- pair of neutral Ni and Rh atoms in vacuum, lowest state found, referenced to the free atoms: scalar-relativistic MP2 (remark: not checked against measurements; far from CCSD(T), as second order isn't enough) interaction energy (1.4 Å apart) 13.07 eV, interaction energy (1.5 Å apart) 6.030 eV, interaction energy (1.6 Å apart) 1.502 eV
- W [Im-3m, cubic], randomly distributed O interstitials, concentration of 3.0 per 100 host sites: r²SCAN on PBEsol geometries rough share of the projected density of states at the Fermi level (on W) 99 %, rough share of the projected density of states at the Fermi level (on O) 1 %
- H_i in a-In-Ga-Zn-O (In:Ga:Zn = 1:3:2), mean over samples, EF = E_CBM, vs. ½H2: DD-PBE0 (remark: a learned potential made the glass; not checked against measurements) formation energy at the most stable site (charge +1) -0.25 eV, formation energy at the most stable site (charge -1, counting only the hydride at -1) -0.01 eV
- TiSi2 [Fddd, orthorhombic], free-standing [010] NW (diameter 0.95 nm), crystal axes a, b, c in increasing length, each repeating unit containing 42 atoms as Ti14Si28, conduction along the wire length at 300 K: DFT-r2SCAN (remark: not checked against measurements; partly reconstructed from the ideal cut) ballistic conductance (Fermi level shifted by -0.2 eV) 2.80 G₀, ballistic conductance (Fermi level shifted by -0.1 eV) 2.65 G₀, ballistic conductance (Fermi level shifted by +0.1 eV) 3.08 G₀, ballistic conductance (Fermi level shifted by +0.2 eV) 3.15 G₀
- amorphous In-Ga-Zn-O (In:Ga:Zn = 2:1:1), Ga atom (bonded to 4 O at 1.80 to 1.91 Å), quenched, defect-free, sample ID 3: HSE06 on r²SCAN geometries (remark: such values missed their lab check; a learned potential made the glass) quadrupole coupling C_Q of ⁷¹Ga 22.2 MHz
- graphite(0001) surface, one impact of a neutral 5 eV Ar atom, projectile launched 45° from the normal, aimed to miss one top-layer carbon atom by 1.42 Å and another by 0.43 Å, 0 K substrate: r²SCAN molecular dynamics (remark: not checked against measurements; one trajectory, not a mean) exit angle of the reflected Ar (from the normal) 59 degrees, scattering angle of the reflected Ar (from its incident direction) 76 degrees
- Ge(110) surface with each topmost Ge atom bonded to one H atom, etch step (*Ge)(*GeH)2GeH + H2O(g) + H2O(g) → (*GeH)2GeH(OH) + *GeH + H2O(g) (H2O breaking the Ge-Ge back bond, with a second H2O as the proton's relay), cell area 1.36 nm²: HSE06-D3(BJ)//r²SCAN+rVV10 (remark: r2SCAN+rVV10 missed its lab check on barriers) activation barrier (from the adsorbed state) 1.93 eV, transition-state energy (relative to the separated reactants) 1.44 eV, reverse barrier (from the adsorbed products) 0.80 eV
- gaseous Ni(PMe3), name: (trimethylphosphine)nickel: ωB97M-V//ωB97X-D3(BJ) (remark: a ground state's spin is unsure) change in the cation's energy on relaxing from the neutral's geometry -0.16 eV
- SiCl4 on bare tetragonal rutile GeO2(110), non-dissociative adsorption, θ = 0.93 nm⁻²: r²SCAN+rVV10 (remark: not checked against measurements; depends on the slab's thickness; at best metastable, as a reacted form is lower in r2SCAN+rVV10) adsorption energy (negative if bound) -0.72 eV
- the reaction CH3C(CH)CH3* → CH3C(C)CH3* + H* on Ir(111): rev-vdW-DF2 C-H distance in the transition state (breaking bond) 1.40 Å, magnitude of the transition state's imaginary frequency (rigid slab) 496 cm-1, net Bader charge on the adsorbate in the transition state -0.21 e, zero-point correction to the forward barrier -0.10 eV
- 2H-MoSe2, Ti_Mo, Δμi = 0 for all elements, relative to the elemental phases: rev-vdW-DF2 with HSE06 band edges (remark: not checked against measurements) formation energy with Fermi level in mid gap -0.81 eV, most stable charge with Fermi level in mid gap -2 e
- pair of neutral Cl and K atoms in vacuum, lowest state found, referenced to the free atoms: scalar-relativistic MP2 (remark: not checked against measurements) interaction energy (1 Å apart) 87.07 eV, interaction energy (1.1 Å apart) 57.11 eV, interaction energy (1.2 Å apart) 39.10 eV, interaction energy (1.3 Å apart) 28.50 eV, interaction energy (1.4 Å apart) 20.40 eV, interaction energy (1.5 Å apart) 13.87 eV